First-principles data

When tetragonal intermetallic Ti₂FePt₉ (space group P4/mmm) is calculated with r²SCAN (remark: not the ground state), the compression modulus is 254 GPa.